First-principles data

DFT (r2SCAN) predicts that neutral Cu on the As site in RbNaCuAs (space group P21/m) (supercell size: 32 atoms, reference: pure elements) has a formation energy of 3.86 eV.
BLYP gives neutral As on the Sb site in In3GaAs3Sb (space group Pmm2) (supercell size: 32 atoms, reference: pure elements) (remark: doubtful: it includes the strain energy of another functional's geometry) a formation energy of -0.73 eV.
r2SCAN+rVV10 predicts that a neutral S-on-As antisite in Sn4AsSeS2 (space group P2/m) (32-atom cell, from the pure elements) has a formation energy of -1.04 eV.
DFT (PBEsol) gives a neutral Zr vacancy (site 2 of 4) in Zr2B (space group R3m) (24-atom cell, Zr-rich) a formation energy of 4.09 eV.
hybrid DFT (HSE06) gives a neutral H interstitial in YInAl2N4 (space group I-4) (supercell size: 40 atoms, reference: pure elements) (remark: doubtful: it includes the strain energy of another functional's geometry) a formation energy of 1.64 eV.
r2SCAN+D3(BJ) gives a neutral native O interstitial in BaRhBiO6 (space group P312) (supercell size: 27 atoms, reference: pure elements) a formation energy of 0.64 eV.
DFT (r2SCAN) gives neutral Sn on the Ge site (next to 4 Si) in SnSi5Ge6 (space group P2) (supercell size: 24 atoms, reference: pure elements) a formation energy of 0.48 eV.
PET-OMAD-S (machine-learned potential) gives neutral S on the Mo site in NbMoS2Se2 (space group P-6m2) (supercell size: 24 atoms, reference: pure elements) (remark: doubtful: it includes the strain energy of another functional's geometry) a formation energy of 4.37 eV.